Computed values

Nb2AsP in Pc, -1.5% uniaxial strain along [100] by PBEsol => energy relative to the unstrained structure 4.589 meV atom⁻¹, σ_uniaxial (tensile > 0) -5.779 GPa
rock-salt SnSe, +1% (001) biaxial strain by r2SCAN => energy relative to the unstrained structure 2.302 meV atom⁻¹, half-trace of the in-plane stress tensor (compression negative) 1.391 GPa
tetragonal Zn3PbSn2P6 in P-4m2, -1.2% (100) biaxial strain by SevenNet-l3i5 (machine-learned potential) => energy relative to the unstrained structure 2.443 meV atom⁻¹, half-trace of the in-plane stress tensor (compression negative) -1.373 GPa
hexagonal Ti5Ge3 in P6_3/mcm, -1% (11-20) biaxial strain by MACE-MPA-0 (machine-learned potential) => energy relative to the unstrained structure 2.283 meV atom⁻¹, half-trace of the in-plane stress tensor (compression negative) -2.283 GPa
tetragonal ordered Ga0.5Al0.5P in P-4m2, +0.5% (001) biaxial strain by SevenNet-l3i5 (machine-learned potential) => energy relative to the unstrained structure 0.347 meV atom⁻¹, half-trace of the in-plane stress tensor (compression negative) 0.531 GPa
trigonal ordered Mg0.375Cd0.625 in P3m1, -3% [1-100] uniaxial strain by PBEsol (remark: doubtful) => energy relative to the unstrained structure 1.628 meV atom⁻¹
beta-quartz SiO2, uniaxial [0001] strain of +1%, laterally clamped by vdW-DF2 => energy relative to the unstrained structure 0.630 meV atom⁻¹, σ_uniaxial (tensile > 0) 1.735 GPa
monoclinic In4Ga2As3Sb3 in C2, +1.2% [001] uniaxial strain by PET-OMAD-S+D3(BJ) (machine-learned potential) => energy relative to the unstrained structure 0.506 meV atom⁻¹, σ_uniaxial (tensile > 0) 0.498 GPa
orthorhombic In7P6As in Imm2, -1% [001] uniaxial strain by PET-OMat-S (machine-learned potential) => energy relative to the unstrained structure 0.426 meV atom⁻¹, σ_uniaxial (tensile > 0) -0.509 GPa
rhombohedral ordered Sn0.2Si0.8C in R3m, +2.4% (11-20) biaxial strain by PET-OMAD-S+D3(BJ) (machine-learned potential) => energy relative to the unstrained structure 18.76 meV atom⁻¹, half-trace of the in-plane stress tensor (compression negative) 10.79 GPa
GaTe, 2D form, biaxial in-plane strain ε = +1.6% by PET-OMat-S+D3(BJ) (machine-learned potential) => energy relative to the unstrained structure 4.168 meV atom⁻¹, average in-plane stress (tensile positive) 1.110 N/m
21R-SiC in R3m, +1.6% biaxial strain in the (0001) plane, other dimensions held by Tersoff (force field) => energy relative to the unstrained structure 9.713 meV atom⁻¹, half-trace of the in-plane stress tensor (compression negative) 9.066 GPa
orthorhombic Sb3N5 in Cmcm, +2.4% [001] uniaxial strain by PET-OMat-S (machine-learned potential) => energy relative to the unstrained structure 5.652 meV atom⁻¹, σ_uniaxial (tensile > 0) 5.053 GPa
NbSe2, 2D form, biaxial in-plane strain ε = +3.6% by MACE-MPA-0 (machine-learned potential) => energy relative to the unstrained structure 27.73 meV atom⁻¹, average in-plane stress (tensile positive) 3.566 N/m
Li2TaNbO6 in R3, +2% biaxial strain in the (0001) plane, other dimensions held by SevenNet-0 (machine-learned potential) => energy relative to the unstrained structure 5.873 meV atom⁻¹, half-trace of the in-plane stress tensor (compression negative) 4.035 GPa
tetragonal FePtNi6 in P4/mmm, +2.25% shear, axes [100] and [001] by EAM (force field) => energy relative to the unstrained structure 2.058 meV atom⁻¹, τ 2.620 GPa